Calculated properties

We ran LDA on intermetallic HfPd5 (space group Cmmm) and found that its density of states within about 0.2 eV of the Fermi level is 0.453 states/eV per atom.
We ran HSEsol on intermetallic YScZn2 (space group P4/mmm) and found that its theoretical band gap is 0.0 eV.
When the scandium indium yttrium nitride Sc3In2YN6 (space group P-3m1) is calculated with PET-OMAD-S (machine-learned potential), the shear modulus (Hill average) is 110.3 GPa, the Young's modulus (Hill average) is 273.9 GPa, the elastic constant C11 is 347.5 GPa, the elastic constant C12 is 104.0 GPa, the elastic constant C13 is 86.63 GPa and the elastic constant C33 is 344.2 GPa.
When Co4Sb4TeSe3 (space group R3) is calculated with GGA-PBEsol, the elastic constant C33 is 207.2 GPa, the elastic constant C44 is 91.65 GPa, the highest zone-centre vibration of the computed cell is 289.7 cm⁻¹, the Poisson's ratio (Hill average) is 0.223, the longitudinal speed of sound in a polycrystal is 5.234 km/s and the transverse speed of sound in a polycrystal is 3.126 km/s.
When the zirconium tin telluride ZrSn3Te8 (space group R-3m) is calculated with LDA (remark: without LO-TO splitting), the top optical phonon is 192 cm-1.
When the cesium magnesium rhodium chloride CsMgRhCl6 (space group P312) is calculated with PET-OMAD-S (machine-learned potential), the lowest optical phonon at the zone centre (negative if imaginary) is 47.76 cm⁻¹.
When CaPd2Sn (space group R-3m) (+4.5% uniaxial strain along [1-100]) is calculated with GGA-PBEsol, the density of states within about 0.2 eV of the Fermi level is 0.493 states/eV per atom, the mean Fermi velocity is 6.913 10⁵ m/s and the uniaxial stress, positive in tension is 4.250 GPa.
We ran B1WC on ZnAlPSe (space group R3m) and found that its theoretical band gap is 2.9 eV.
When Ta2Nb2AsP3 (space group Cm) is calculated with r²SCAN+SOC, the energy of mixing from Nb4AsP3 and Ta4AsP3 in the Cm structure is 0.626 meV/atom.
When the silver calcium phosphide Ag4CaP2 (space group R-3m) is calculated with GGA-PBEsol, the bulk modulus is 82 GPa.
When the hafnium tungsten oxide Hf3WO8 (space group Immm) is calculated with BLYP (remark: doubtful: it includes the strain energy of another functional's geometry), the energy of formation is -3.2 eV/atom.
We ran r²SCAN+D3(BJ)-ATM on Ta2S5 (space group C2/c) (remark: without LO-TO splitting) and found that its top optical phonon is 464 cm-1.